DFT results

Crystal & Symmetry & Functional & Average DOS within approximately ±0.4 eV of the Fermi level [states/eV per atom] \\
\hline
L12 Ni$_{3}$Sn & Pm$\bar{3}$m & r²SCAN & 0.780 \\